Al2Se3 (#36) was studied in r2SCAN+D3(BJ), where its B0 equals 39 GPa.
Within PET-MAD-S 1.6 (machine-learned potential), Ca2Ir2Al3 (#12) is found to have a B0 of 81 GPa.
Cu3Ga8Ge4 (C2) was studied in PET-OMat-S (machine-learned potential), where its B0 equals 61 GPa.
Within PBEsol, ordered ZnS0.8Te0.2 (#82) is found to have a B0 of 71 GPa.
Within r2SCAN, FePdPt3 (Cm) is found to have a B0 of 230 GPa.
Within PET-OMat-S (machine-learned potential), Y6Ni6Al2Ga (#71) is found to have a B0 of 89 GPa.
BaThSb2 (#166) was studied in PBEsol, where its B0 equals 49 GPa.
Within PET-OMAD-S (machine-learned potential), AgAl5 (#164) is found to have a B0 of 87 GPa.